DFT results

an adlayer of OH on Al-terminated Al3Ti(110), 1.4 nm² cell
functional: rev-vdW-DF2
remark: not checked against measurements; the surface itself rearranges
mean formation energy per adsorbate (10.7 per nm², against H2O(g) and H2(g)): -1.44 eV
mean formation energy per adsorbate (12.9 per nm², against H2O(g) and H2(g)): -1.45 eV
mean formation energy per adsorbate (15.0 per nm², against H2O(g) and H2(g)): -1.38 eV

NiAl(110) with a mixed Al/Ni surface termination, covered by an acac adlayer, 1.64 nm² cell, acac: acetylacetonate
functional: RPBE//rev-vdW-DF2
remark: not checked against measurements
mean formation energy per adsorbate (0.6 per nm², against CH4(g), H2O(g) and H2(g)): 6.69 eV
mean formation energy per adsorbate (1.2 per nm², against CH4(g), H2O(g) and H2(g)): 5.90 eV
mean formation energy per adsorbate (1.8 per nm², against CH4(g), H2O(g) and H2(g)): 5.97 eV
mean formation energy per adsorbate (2.4 per nm², against CH4(g), H2O(g) and H2(g)): 5.98 eV
mean formation energy per adsorbate (3.0 per nm², against CH4(g), H2O(g) and H2(g)): 6.23 eV
mean formation energy per adsorbate (3.7 per nm², against CH4(g), H2O(g) and H2(g)): 6.79 eV

adsorbed NH2 on the Al/Co-terminated (110) surface of CoAl, surface cell area 0.91 nm²
functional: RPBE//rev-vdW-DF2
remark: not checked against measurements; the program warned about an electronic state
mean formation energy per adsorbate (6.6 per nm², against NH3(g) and H2(g)): -0.01 eV

phosphorus adatom layer on the silicon-terminated Mo3Si(110) surface, surface cell area 1.35 nm²
functional: optB88-vdW//rev-vdW-DF2
remark: not checked against measurements
mean formation energy per adsorbate (13.3 per nm², against PH3(g) and H2(g)): -0.54 eV
mean formation energy per adsorbate (14.8 per nm², against PH3(g) and H2(g)): -0.43 eV